Calculated properties

r2SCAN run on Ni₂CuZn₂Pb (space group P4/nmm) finished: magnetic moment = 0.0 μB per atom
r2SCAN+rVV10 run on Ba₄AgI₃ (space group P2/c) finished: magnetic moment = 0.0 μB per atom
HSE06+D3 run on GaSI (space group Pca2₁) finished: magnetic moment = 0.0 μB per atom
r2SCAN run on ordered Ge₀.₅Si₁.₅HCl (space group Pm) finished: magnetic moment = 0.0 μB per atom
r2SCAN run on Y3Ir4Pb2 (space group I4/mmm) finished: magnetic moment = 0.0 μB per atom
r2SCAN+rVV10 run on Mg₂IrZn (space group Fm3̄m) finished: magnetic moment = 0.0 μB per atom
r2SCAN run on HfGe2 (space group Fddd) finished: magnetic moment = 0.0 μB per atom
HSE06 run on (NH₄)₆Tl₃Mg₈RuF₂₇ (space group P1) finished: magnetic moment = 0.0 μB per atom
r2SCAN+rVV10 run on Ag15In8Ga8MoTe16Se16 (space group P2) (remark: the magnetic order is undecided) finished: magnetic moment = 0.0 μB per atom
r2SCAN+U+rVV10 run on CuGeO₃ (space group I4₁/amd) finished: magnetic moment = 0.0 μB per atom
r2SCAN run on RhGe (space group Pnma) finished: magnetic moment = 0.0 μB per atom
r2SCAN+U run on MoSi₂O₇ (space group Cccm) finished: magnetic moment = 0.0 μB per atom